First-principles data

compound  symmetry  method  heat of formation [eV per atom]
Y<sub>3</sub>MgPd<sub>3</sub>  Cmcm  r2SCAN  -0.78